r2SCAN gives a neutral Ti monovacancy (site 2 of 2) in InO₂Ti₄Zn (P6̄m2) (pure-element reservoirs, 32-atom supercell) a formation energy of 1.24 eV.

PBEsol gives neutral Ti on the Mo site in MoTi₄ (P1̄) (Ti-rich environment, 30 atoms per supercell) a formation energy of 0.14 eV.

r2SCAN predicts that neutral Pt on the Mg site (site 1 of 2) in GeMg₃Pt₁₂ (P4/mmm) (pure-element reservoirs, 32-atom supercell) has a formation energy of 2.47 eV.

PBEsol gives neutral P on the As site (site 3 of 3) in As₃Nb₅P₃Ta (Imm2) (pure-element reservoirs, 48-atom supercell) a formation energy of -0.70 eV.